First-principles data

RuPN (Cm) by LAK (remark: doubtful: it includes the strain energy of another functional's geometry) => enthalpy of formation -0.20 eV per atom
Pt4P2O9 (Pnma) by r2SCAN+rVV10 (remark: doubtful: it includes the strain energy of another functional's geometry) => enthalpy of formation -1.10 eV per atom